Simulation summary

interstitially incorporated O2 molecule in amorphous gallium-zinc oxide (Ga:Zn molar ratio of 2:1) by HISS (remark: a learned potential made the glass; not checked against measurements, and a related check on crystals missed) -> standard deviation over sites beside voids of the transition level (0/-2) 0.33 eV, standard deviation over sites beside voids of the transition level (0/-1) 0.51 eV, standard deviation over sites beside voids of the transition level (-1/-2) 0.37 eV